Computed values

La at the Σ5 (310)/[001] symmetric tilt GB in body-centred cubic Mo, solute concentration at the boundary of 1 atom/0.78 nm² / r²SCAN (remark: not checked against measurements) / E(solute at its most stable site on either fracture surface) − E(solute on a substitutional site in bulk Mo) -5.38 eV
interfacial Fe in the Mo(110)/Ti-TiN(111) coincidence interface (Ti-terminated TiN), area per solute 0.98 nm², supercell with 14:13 surface cells, rotation angle 0.8°, in-plane strains in TiN of 0.2% and -2.7% / r²SCAN (remark: not checked against measurements; an idealized interface, with no sites tried inside the TiN) / free-surface segregation energy in molybdenum, solute on the Mo fracture surface, referenced to a bulk substitutional site (negative if bound) -0.42 eV